First-principles data

Zn₃Hg₂STe₄ (space group R3m)
functional: r2SCAN
heat of formation: -0.39 eV atom⁻¹

Fe5Ir (space group Cmmm)
functional: LDA
magnetic moment: 2.12 μ_B/atom